Computed values

Compound  Case  Method  Remark  Initial-state chemical shift of the O 1s binding energy from its mean in the defect-free film [eV]  Defect-induced initial-state shift in the O 1s binding energy of the same atom [eV]
amorphous InGaZnO4 of low density (5.53 g/cm³)  O atom (bonded to 1 In, 1 Ga and 2 Zn; 3.81 Å from the defect) at interstitial H (charge -1; as a hydroxyl; nearest metals Zn at 2.4 Å, Zn at 2.5 Å, Zn at 2.7 Å, In at 3.2 Å and Ga at 3.3 Å)  r2SCAN  not checked against measurements; a learned potential made the glass; it may ionize in a larger cell; metals trap two of the electrons, and in HSE06 such forms are almost never as stable as charge +1; includes a lasting rearrangement of the glass; without the cell's charged background, about 0.2 eV higher per unit of positive charge; with the core hole its sign may differ  -0.21  -0.22